perovskite CoKF3 / DFT-r2SCAN / mass density: 3.87 g cm⁻³ / energy above the convex hull of competing phases: -47 meV per atom / E_coh per atom: 4.26 eV/atom; vs measured: density = 3.82 g/cm³ (perovskite)
PdHgCs2F6 (space group P4/mmm, tetragonal) / DFT-r2SCAN / mass density: 6.34 g cm⁻³ / energy above the convex hull of competing phases: 8 meV per atom / E_coh per atom: 3.28 eV/atom